Formula	Space group	System	Method	d<sub>NN</sub>(Mo–Sb) at q = +2 [Å]	d<sub>NN</sub>(Mo–Sb) at q = +1 [Å]
zinc-blende InSb	F-43m	interstitial Mo	r2SCAN+rVV10	2.82	2.87